{"compound": "PtSi2", "space_group": "Pnnm", "system": "dilute Al solute", "method": "r2SCAN", "Al solution enthalpy [eV]": 0.01, "E_sol(Al) at the solubility limit [eV]": 1.13, "misfit volume of Al [Å^3]": 2.8}